BaCaZr2O6 in Amm2 was studied in LDA (VWN) (remark: doubtful: it includes the strain energy of another functional's geometry), where its ΔE relative to P4/mmm (form 1) equals -29.64 meV/atom.